NaK3TeSeO8 (space group #156) by DFT-PBEsol => electron effective mass m* 0.63 m_0
TiMoSi4 (space group F222) by PET-OMat-S (machine-learned potential) => formation enthalpy -0.53 eV atom⁻¹
c-BAs, neutral arsenic-site vacancy (V_{As}), supercell of 32 atoms by DFT-PBEsol => M_tot per cell 0.999 Bohr magnetons, largest on-site spin moment 0.040 Bohr magnetons
BiGaInI (space group #186) by PBE+D3 (remark: doubtful) => near-Fermi-level density of states (DOS, window half-width ≈ 0.2 eV) 0.093 states/eV per atom